Computed values

HISS run on MnCo3Ni12 in P4/mmm finished: net magnetization = 1.2 μB/atom
DFT (r2SCAN) run on W7Nb in P4/mmm, #123, at 8 GPa finished: N(E) within ~0.2 eV of EF = 0.338 states/eV per atom